DFT results

At the GFN1-xTB (tight binding) level, graphite (C) (P6_3/mmc) (biaxially strained by +1% in the (0001) plane) shows a ΔE vs. the undeformed cell of 7.784 meV/atom and a mean in-plane stress σ∥ (positive = tensile) of 14.24 GPa.